DFT results

| crystal | space group | system | functional | result |
|---|---|---|---|---|
| Mg2La2Sb2O | I4/mmm | - | r2SCAN | crystallographic density D<sub>x</sub> 5.922 g/cc; average nearest-neighbour interatomic distance 2.602 Å; a-axis lattice constant 4.499 Å; unit cell dimension c 16.24 Å; mean distance between the oxygen site and the 6 closest atoms 2.391 Å |
| Hf2S3Te | C2/m | -1% uniaxial strain along [010] | r²SCAN+D3(BJ) | longest Hf bond length in the first coordination shell 2.545 Å; average transverse strain 0.203 % |
| Au<sub>6</sub>HfMn | C2/m | uniaxial strain ∥ [010]: +3.6% | HSE06 | cell volume per atom 17.8 Å³/atom |
| CdCo<sub>2</sub>In<sub>2</sub>MgNi<sub>2</sub> | P-4m2 | - | LDA | DOS within ~0.2 eV of E<sub>F</sub> 0.546 states/eV per atom; max. atomic spin moment m<sub>s</sub> 0.000 μ_B; spin polarization near E<sub>F</sub> 3.48 % |
| ScIrCoSi | F-43m | - | PBEsol | C12 165.4 GPa; C44 80.99 GPa; max. atomic spin moment m<sub>s</sub> 0.917 μ_B; VRH Poisson's ratio 0.343; speed of sound (longitudinal, polycrystalline) 5.493 km s⁻¹; polycrystalline transverse sound velocity 2.684 km s⁻¹ |
| AlIn<sub>3</sub>P<sub>2</sub>Sb<sub>2</sub> | Cm | - | r2SCAN | cell volume per atom 28.6 Å³/atom |
| Hg<sub>4</sub>MgSe<sub>2</sub>Te<sub>3</sub> | I-4m2 | - | SevenNet-l3i5 (machine-learned potential) | VRH shear modulus G 11.97 GPa; Young's modulus (Voigt–Reuss–Hill average) 32.42 GPa; C11 58.86 GPa; C12 21.54 GPa; C13 32.23 GPa; C33 44.29 GPa |
| ScSe<sub>3</sub>Si | P-31m | cell parameters taken from ScSiTe<sub>3</sub> | PET-OMAD-S+D3(BJ) (machine-learned potential) | C44 3.12 GPa; VRH Poisson's ratio 0.004 |